Computed values

At the r²SCAN level, orthorhombic La2Cu4Al5 in Fmmm shows an average La Bader charge of 1.43 e, an average Cu Bader charge of -1.58 e and an average Al Bader charge of 0.70 e.
According to r2SCAN+rVV10, monoclinic C3H2AgN3O3 in P2_1/c has a DOS effective mass m_d* of the conduction band of 2.8 m0, an effective density of states for electrons at T = 300 K of 1.2e+20 cm^-3, an energy distance from the lowest conduction band to the next of 0.00 eV, a hole mass of 11 m0, a m_dh* of 8.6 m0 and a hole effective density of states (Nv) at 300 K of 6.3e+20 cm^-3.
According to r²SCAN, AgSiP in R3m has a DOS effective mass m_d* of the conduction band of 0.68 m0, an effective density of states for electrons at T = 300 K of 1.4e+19 cm^-3, an energy distance from the lowest conduction band to the next of 1.55 eV, a hole mass of 0.38 m0, a m_dh* of 3.3 m0 and a hole effective density of states (Nv) at 300 K of 1.5e+20 cm^-3.
At the r2SCAN+rVV10 shifted to the HSE06 gap level, orthorhombic LiBaPuSe3 in Cmcm shows a refractive index in the long-wavelength limit of 2.34, a high-frequency relative permittivity of 5.50, a n at 589 nm of 2.50, a birefringence in the long-wavelength limit of 0.116, a birefringence (λ = 589 nm) of 0.178 and an absorption threshold for vertical transitions at α = 1 μm⁻¹ of 2.31 eV.